We ran GGA-PBEsol on Hf$_{4}$Sc$_{2}$FeSb$_{2}$ (Amm2) and found that its density of states within about 0.4 eV of the Fermi level is 0.858 states/eV per atom and its energy of mixing from Sc6FeSb2 and Hf6FeSb2 in the P-62m structure is 62.92 meV/atom. When a neutral vacancy ($\mathrm{Va_{Ge}}$) in Ge-IV (32-atom simulation cell) is calculated with r²SCAN, the density of states within about 0.4 eV of the Fermi level is 0.201 states/eV per atom. We ran RPBE on MgCu$_{2}$ZrC$_{2}$ (P4/mmm) and found that its density of states within about 0.4 eV of the Fermi level is 0.484 states/eV per atom. We ran GGA-PBEsol on BaHg (R$\bar{3}$m) and found that its density of states within about 0.4 eV of the Fermi level is 0.735 states/eV per atom, its Drude plasma energy (mean over directions) is 5.096 eV, its Drude plasma energy (in the basal plane) is 5.105 eV, its Drude plasma energy (along c) is 5.079 eV, its resistivity times mean free path, ρλ (mean over directions) is 13.91 10⁻¹⁶ Ω m² and its resistivity times mean free path, ρλ (in the basal plane) is 13.85 10⁻¹⁶ Ω m². When IrAgTe$_{4}$ (P2$_{1}$/c) is calculated with GGA-PBEsol, the density of states within about 0.4 eV of the Fermi level is 0.312 states/eV per atom. We ran GGA-PBE on a neutral H vacancy in Mn2NH (R-3m) (28-atom cell) and found that its density of states within about 0.4 eV of the Fermi level is 0.574 states/eV per atom, its spin polarisation near the Fermi level is -7.75 %, its net spin moment of the cell is 26 μB and its largest spin moment on one atom is 1.744 μB. We ran GGA-PBEsol on CuAl$_{2}$SiN$_{4}$ (P$\bar{6}$m2) and found that its density of states within about 0.4 eV of the Fermi level is 0.175 states/eV per atom. When CuGaI$_{2}$Br$_{2}$ (C2/m) is calculated with DFT-LDA, the density of states within about 0.4 eV of the Fermi level is 0.360 states/eV per atom. When NbSnS$_{4}$ (P2/m) is calculated with DFT-LDA, the density of states within about 0.4 eV of the Fermi level is 0.359 states/eV per atom. When PdIrCo$_{3}$ (P2/m) is calculated with GGA-PBEsol, the density of states within about 0.4 eV of the Fermi level is 1.182 states/eV per atom, the spin polarisation near the Fermi level is -42.26 %, the largest spin moment on one atom is 1.909 μB and the energy of mixing from Ir2Co3 and Pd2Co3 in the R-3m structure is 30.29 meV/atom. When a neutral platinum-on-silver antisite defect ($\mathrm{Pt_{Ag}}$) in CuPt-type PtAg (32-atom simulation cell) is calculated with GGA-PBEsol (remark: doubtful), the density of states within about 0.4 eV of the Fermi level is 0.552 states/eV per atom. We ran vdW-DF-cx on Hf substituting for Mo (site 1 of 2) in TaNbMo2P4 (Amm2) (1 in 6) and found that its density of states within about 0.4 eV of the Fermi level is 0.356 states/eV per atom. We ran r²SCAN on TaTi$_{3}$Si$_{4}$ (Pmmm) and found that its density of states within about 0.4 eV of the Fermi level is 0.533 states/eV per atom. When a neutral In vacancy in rock-salt InP (Fm-3m) (32-atom cell) is calculated with PBE+D3(BJ) (remark: doubtful), the density of states within about 0.4 eV of the Fermi level is 0.524 states/eV per atom. When ZrSnSe$_{4}$ (C2/m) is calculated with DFT-LDA, the density of states within about 0.4 eV of the Fermi level is 0.287 states/eV per atom. When Cl substituting for S in WMo3STe7 (Pm) (1 in 4) is calculated with r²SCAN, the density of states within about 0.4 eV of the Fermi level is 0.295 states/eV per atom. We ran DFT-LDA on a nitrogen atom occupying an oxygen lattice site ($\mathrm{N_{O}}$) (3-fold site) in Au$_{2}$ZnSiO$_{4}$ (P$\bar{3}$m1) (6.25% N doping) (remark: doubtful) and found that its density of states within about 0.4 eV of the Fermi level is 0.374 states/eV per atom. When a neutral cobalt-on-niobium antisite defect ($\mathrm{Co_{Nb}}$) in C15 NbCo$_{2}$ (24-atom simulation cell) is calculated with GGA-PBE, the density of states within about 0.4 eV of the Fermi level is 1.526 states/eV per atom, the spin polarisation near the Fermi level is -16.07 %, the net spin moment of the cell is 7.916 μB and the largest spin moment on one atom is 1.289 μB. We ran r²SCAN on a tungsten atom occupying a molybdenum lattice site ($\mathrm{W_{Mo}}$) (site 2 of 2) in Mo$_{3}$CrN$_{4}$ (P$\bar{6}$m2) (site fraction 1/12) (remark: doubtful) and found that its density of states within about 0.4 eV of the Fermi level is 0.529 states/eV per atom. When S substituting for As in BeGePAs (R3m) (14.3% S) is calculated with GGA-PBE, the density of states within about 0.4 eV of the Fermi level is 0.115 states/eV per atom. When MgZn2-type KAu$_{2}$ is calculated with GGA-PBE, the density of states within about 0.4 eV of the Fermi level is 0.249 states/eV per atom. We ran rev-vdW-DF2 on TaNb$_{2}$CN$_{2}$ (P3m1) and found that its density of states within about 0.4 eV of the Fermi level is 0.390 states/eV per atom. When In$_{3}$Sn (I4/mmm) is calculated with revPBE (remark: doubtful), the density of states within about 0.4 eV of the Fermi level is 0.473 states/eV per atom. When a sheet of NbWS4 is calculated with GGA-PBE, the density of states within about 0.4 eV of the Fermi level is 0.434 states/eV per atom.